DFT results

[vdW-DF-cx] Cs2W3Mo3Te3Se3 [P-6]: volume per atom = 27.2 Å3/atom
[r2SCAN meta-GGA] MgAl2S4 [I-4]: αV/3 at room temperature (r2SCAN, full QHA) = 6.5 ×10⁻⁶ K⁻¹, absolute ratio of negative- to positive-Grüneisen mode contributions to thermal expansion at room temperature, calculated with r²SCAN = 5 %